Simulation summary

LaYO3 (P3m1), +2.4% uniaxial strain along [1-100], other dimensions held / HSE06@PBE / theoretical lowest direct bandgap: 6.246 eV